Simulation summary

formula, case, functional, remark, ¹⁷O C_Q [MHz]
amorphous InGaZnO4, "O atom (bonded to 2 In and 2 Ga; 3.59 Å from the defect) at interstitial H (charge -1; as a hydroxyl; nearest metals Ga at 2.5 Å, In at 2.6 Å, Zn at 2.8 Å, Zn at 2.9 Å and In at 3.1 Å)", LAK on r²SCAN geometries, "such values missed their lab check; a learned potential made the glass; it may ionize in a larger cell; metals trap two of the electrons, and in HSE06 such forms are almost never as stable as charge +1", 2.47